With MACE-MPA-0 (machine-learned potential), we obtain for cubic BiI (F-43m, cubic) (remark: doubtful: it includes the strain energy of another functional's geometry) an energy relative to the C2/m (form 1) phase of 781.8 meV atom⁻¹.

Calculations on rhombohedral Hf4CN3 (R-3m, rhombohedral) with r2SCAN+rVV10 (remark: doubtful: it includes the strain energy of another functional's geometry) yield an energy relative to the C2/m (form 1) phase of 13.37 meV atom⁻¹.